Computed values

HSE06 ΔSCF on r2SCAN+rVV10 geometries predicts that a surface Al atom (bonded to 5 O, and to Cl of the adsorbate; 2.0 Å below the adsorbate-free surface's top heavy atom) beside intact adsorbed HfCl4 on amorphous Al2O3 surface at a coverage of 7.2 OH per nm² (coverage = 0.90/nm2) (remark: its lab check passed, but had no case like this; one small patch, and a learned potential made the glass; the surface is metastable, as it has a lower form; a bond of the surface opens) has an Al 2p3/2 core-level shift with respect to the substrate line of 0.59 eV.
one-shot HSE06 on r2SCAN+rVV10 orbitals and geometries predicts that a free-standing (100) film of 6 cation layers cut from monoclinic (P21/c) HfO2 (with 2 HF taken up on each face per 27 Å² cell) (remark: this method missed its lab check; sensitive to the arrangement of H; the k-mesh can miss a band edge) has a bulk-referenced ionization potential (average of the two surfaces) of 8.71 eV.
r²SCAN gives an O atom (bonded to 1 In and 3 Zn; 2.96 Å from the defect) at an O vacancy holding one H (charge -1; as H on metal; the missing O was bonded to 1 In and 3 Zn; nearest metals Zn at 1.5 Å, Zn at 1.7 Å, Zn at 1.8 Å, Zn at 2.6 Å and Zn at 2.9 Å) in a-InZnO (In:Zn = 1:3) (remark: not checked against measurements; a learned potential made the glass; metals trap two of the electrons, and in HSE06 such forms are almost never as stable as charge +1; without the cell's charged background, about 0.2 eV higher per unit of positive charge; with the core hole its sign may differ) an initial-state O 1s core-level binding energy shift relative to the O average in the defect-free film of 0.03 eV and an O 1s BE shift (initial state only, same atom, defective minus pristine) of 0.06 eV.
ωB97M-V//r2SCAN+rVV10 with a CCSD(T) cluster correction gives the reaction Si3H8(g) + H* → SiH3* + Si2H6(g) (exchange with a surface group; the molecule's Si atom gives one of its own H atoms to the leaving group, and takes the surface's) at a surface Ge atom next to Ge on H-covered Si(001)-2×1 (2.36 nm² slab cell) (remark: not checked against measurements) an adsorption energy before reaction (negative if bound) of -0.61 eV, an energy of reaction between isolated reactants and isolated products of -0.42 eV, a reaction energy from separated reactants to adsorbed products, before desorption of -0.75 eV and a desorption energy of the gas-phase product of 0.34 eV.
r2SCAN+rVV10 predicts that the etch step (*O)2(*S)SiF + H2O(g) → (*O)(*S)SiF(OH) + *OH (H2O breaking the Si-O back bond; S in place of one of the site's O neighbours) on hydroxylated α-cristobalite SiO2(101) surface with a single-silanol density of 4.9 OH/nm² (lateral cell area of 1.63 nm²) has a Bader charge of the reacting Si atom in the activated complex of 3.24 e and a Bader charge of the reacting H atom in the activated complex of 0.65 e.
ωB97M-V without VV10//ωB97X-D3(BJ) gives gaseous Ru(dmpd)2 (name: bis(2,4-dimethylpentadienyl)ruthenium) (remark: not checked against measurements) a mean static electronic polarizability volume α′ of 28.8 Å³.
r²SCAN predicts that vacancy-assisted nickel migration in TaC in No. 225 (replacing carbon, paired with a vacancy on the C sublattice, rich limits from elemental solids or vacancy formation energy falling to zero, secondary compounds ignored) (remark: this method missed its lab check; diffusion in real samples may be far faster) has a Ta-rich activation energy for diffusion via equilibrium vacancies of 2.66 eV and a C-rich activation energy for diffusion via equilibrium vacancies of 3.29 eV.
PBEsol predicts that perovskite SrHfO3 with 1 Hf replaced by Al and 1 O by F in a supercell of 8 formula units (most stable configuration found, fully relaxed, P1 symmetry, pseudocubic a ≤ b ≤ c, clamped single-domain values at 0 K) (remark: the same calculation in r2SCAN+rVV10 missed its lab check) has an average total (electronic + ionic) dielectric constant of 29.5, a static relative permittivity along the a axis of 28.5, a static κ along the b axis of 27.7 and a static dielectric tensor component εcc of 32.2.